formula, space group, theory, volume [Å³ per atom]
Ba₄Bi₂O, I4mm, r2SCAN, 37.9